First-principles data

Q: What does RPBE give for diffusion of Fe along the fcc Cu Σ5 (210)[001] symmetric tilt GB (remark: the same calculation in r2SCAN missed its lab check)?
A: The energy of the substitutional Fe above the most stable state of Fe there is 0.00 eV, the energy of the pair of substitutional Fe and a vacancy on Cu sites above the most stable state of Fe there is 0.34 eV and the energy of the Fe interstitial or interstitialcy above the most stable state of Fe there is 0.23 eV.